Formula & Symmetry & Functional & Remark & Energy of formation [eV/atom] \\
\hline
Sr2TiSnO6 & I4/m & LAK & doubtful: it includes the strain energy of another functional's geometry & -3.0 \\
SrFe2As2 & I4/mmm & DFT (LDA) & doubtful: it includes the strain energy of another functional's geometry & -0.7 \\
tetragonal ordered AlSb$_{0.5}$As$_{0.5}$ & No. 115 & DFT (LDA) & - & -0.3 \\
Cu3PS4 & Pc & PBE+D3 & doubtful: it includes the strain energy of another functional's geometry & -0.2 \\